Computed values

cubic In7AlAs8 [F-43m, #216], native Al interstitial | the study of a defect in DD-RSH-CAM (with r2SCAN+rVV10's lattice and size correction) | DD-RSH-CAM depth of the defect's deepest level from the nearer band edge: 0.18 eV
cubic Zn4Te3Se [P-43m, #215], interstitial Al atom | the study of a defect in DD-RSH-CAM (with r2SCAN+rVV10's lattice and size correction) | DD-RSH-CAM depth of the defect's deepest level from the nearer band edge: 0.91 eV
anti-K2NiF4-type Ca4Bi2O, interstitial Sr atom | the study of a defect in DD-RSH-CAM (with r2SCAN+rVV10's lattice and size correction) | DD-RSH-CAM depth of the defect's deepest level from the nearer band edge: 0.09 eV
hexagonal lutetium iodide (LuI3) [P63/mmc, #194], I vacancy | the study of a defect in DD-RSH-CAM (with r2SCAN+rVV10's lattice and size correction) | DD-RSH-CAM depth of the defect's deepest level from the nearer band edge: 0.75 eV | anion-vacancy donor transition level below EC calculated with DD-RSH-CAM: 0.75 eV